DFT results

A rhodium substitutional on aluminum in corundum (alumina) (charge -2, spin 1, about C3 symmetry, nucleus: Al with 6 O at 1.91 to 1.93 Å, 2.66 Å from the atom with the most spin) was studied in HSE06 (remark: the isotropic part lacks core polarization), where its isotropic ²⁷Al hyperfine coupling a equals -2.68 MHz and its axial ²⁷Al hyperfine coupling b (A∥ = a + 2b) equals 0.78 MHz.
Within DD-PBE0 on HSE06 geometries, the calcium-calcium pair (Ca_Al–Ca_Al) in wurtzite aluminum nitride (P63mc, hexagonal) (charge 0, spin 1, about C1 symmetry, nucleus: Al with 4 N at 1.86 to 1.90 Å, 3.81 Å from the atom with the most spin) (remark: the isotropic part lacks core polarization) is found to have an isotropic ²⁷Al hyperfine coupling a of -13.3 MHz and an axial ²⁷Al hyperfine coupling b (A∥ = a + 2b) of 0.37 MHz.